Computed values

Crystal & Symmetry & System & Functional & Remark & Substitutional energy [eV] \\
\hline
Ca5In & P4/mmm & substitutional silver impurity at the indium site (Ag(In)), 1 of 4 replaced & LDA & - & 0.59 \\
monoclinic LaTaO4 & - & substitutional hafnium impurity at the lanthanum site (Hf(La)), 1 of 4 replaced & WC & doubtful: it includes the strain energy of another functional's geometry & 1.94 \\
Ga7P6As & R3 & substitutional silicon impurity at the gallium site (Si(Ga)) (site 3 of 3), 1 of 14 replaced & r2SCAN+D3(BJ) & - & 1.70 \\
fcc Co & - & hafnium at a substitutional site (Hf(Co)), 1 of 27 replaced & r2SCAN+rVV10 & - & 0.44 \\
Ag3Zn2Al6 & R-3m & Sn substituting for Al (next to 9 Al and 3 Zn), 1 in 24 & BEEF-vdW & doubtful: it includes the strain energy of another functional's geometry & 0.78 \\
SrTiSi2O7 & Cmcm & substitutional iron impurity at the silicon site (Fe(Si)), 1 of 8 replaced & HSE06 & - & 6.32 \\
HgF2 & Fm-3m & Zn substituting for Hg, 1 in 16 & r2SCAN+D3(BJ)-ATM & - & -2.40 \\
CaMo2Ge2C & P4/mmm & substitutional sulfur impurity at the carbon site (S(C)), 1 of 4 replaced & LDA & - & -1.17 \\
Ba5Al6 & P-6m2 & K substituting for Ba (5-fold site), 1 in 15 & PBEsol & - & 1.04 \\
La2Ni2GeSi & P-6m2 & substitutional cobalt impurity at the nickel site (Co(Ni)) (next to 3 Ge), 1 of 8 replaced & r2SCAN & - & 0.85 \\
Y4PtIn3 & P4/mmm & substitutional palladium impurity at the platinum site (Pd(Pt)), 1 of 4 replaced & PET-MAD-S 1.6 (machine-learned potential) & - & 0.76 \\
MgSiO3 post-perovskite & Cmcm & substitutional palladium impurity at the magnesium site (Pd(Mg)), 1 of 12 replaced & r2SCAN+D3(BJ) & - & 7.17 \\
Cu2Cr3TaS8 & P2/m & Cd substituting for Cu, 1 in 4 & r2SCAN+rVV10 & not the ground state & -0.15 \\
LaAuS2 & C2/m & Hf substituting for La, 1 in 9 & PET-OMat-S+D3(BJ) (machine-learned potential) & - & 1.79 \\
Ca3YAl8 & P3m1 & substitutional sodium impurity at the calcium site (Na(Ca)) (next to 12 Al and 4 Ca), 1 of 9 replaced & r2SCAN+D3(BJ) & - & 1.01 \\
In8Te3Se4S & P3m1 & Bi substituting for Se (site 3 of 4), 1 in 12 & rVV10 & - & 1.65 \\
Al3GaSb3As & R3m & substitutional lead impurity at the gallium site (Pb(Ga)), 1 of 4 replaced & optB88-vdW & doubtful: it includes the strain energy of another functional's geometry & 1.10 \\
ScCuZrSe4 & Imma & Ti substituting for Sc, 1 in 4 & OFR2 & doubtful: it includes the strain energy of another functional's geometry & 1.46 \\
Zr3AlC2 MAX phase & P63/mmc & Mg substituting for Al, 1 in 6 & r2SCAN+rVV10 & - & 1.06 \\
Hf2ZrNbS8 & P3m1 & substitutional arsenic impurity at the sulfur site (As(S)) (site 1 of 8), 1 of 24 replaced & PET-OMat-S (machine-learned potential) & doubtful: it includes the strain energy of another functional's geometry & 2.76 \\
Ga4SnSb2Te & I-42m & substitutional phosphorus impurity at the tellurium site (P(Te)), 1 of 4 replaced & LDA & doubtful: it includes the strain energy of another functional's geometry & 0.27 \\
TaNb3Al12 & P2/m & substitutional nickel impurity at the aluminum site (Ni(Al)) (site 1 of 6), 1 of 24 replaced & PBEsol & - & 0.99 \\
Ti6Ir7Al16 & Fm-3m & substitutional manganese impurity at the iridium site (Mn(Ir)) (site 1 of 2), 1 of 7 replaced & vdW-DF-cx & doubtful: it includes the strain energy of another functional's geometry & 2.41 \\
MnFeGa12 & Amm2 & Al substituting for Ga (next to 1 Fe and 10 Ga), 1 in 24 & HSE06 & doubtful: it includes the strain energy of another functional's geometry & -0.27 \\
CsPbInCl6 & P312 & substitutional aluminum impurity at the lead site (Al(Pb)), 1 of 6 replaced & r2SCAN & doubtful: it includes the strain energy of another functional's geometry & 0.18 \\
Pb2As3O6Br & P21/m & substitutional silicon impurity at the arsenic site (Si(As)) (site 1 of 3), 1 of 12 replaced & r2SCAN+rVV10 & - & -1.29 \\
stannite Cu2CdSiTe4 & I-42m & Se substituting for Te, 1 in 16 & SOGGA & doubtful: it includes the strain energy of another functional's geometry & -0.36 \\
Hf2TiV2S10 & P-3m1 & substitutional bismuth impurity at the vanadium site (Bi(V)), 1 of 6 replaced & vdW-DF2 & doubtful: it includes the strain energy of another functional's geometry & 2.12 \\
SnW2MoS8 & Pmm2 & Ta substituting for W (site 1 of 2), 1 in 4 & HSE06+D3(BJ) & - & -1.19 \\
GeS2 & Fdd2 & substitutional cadmium impurity at the germanium site (Cd(Ge)) (site 1 of 2), 1 of 12 replaced & rev-vdW-DF2 & doubtful: it includes the strain energy of another functional's geometry & 1.29 \\
Ag2AlAsS4 & P1 & P substituting for As, 1 in 4 & optB88-vdW & doubtful: it includes the strain energy of another functional's geometry & 0.15 \\
HfWSi & Pnma & substitutional aluminum impurity at the silicon site (Al(Si)), 1 of 8 replaced & HSE06 & - & 1.06 \\